First-principles data

Compound; Symmetry; System; Functional; Cell volume per atom [Å³/atom]
YNiSiN; P4/nmm; -; PET-OMAD-S (machine-learned potential); 13.3
Zn2SeTe; P3m1, No. 156; 1 GPa; r²SCAN; 25.2
Zn2AsBr; P-4m2, No. 115; -; PBEsol; 24.3
Zr4SbC2As; P-6m2, No. 187; -; LDA; 16.4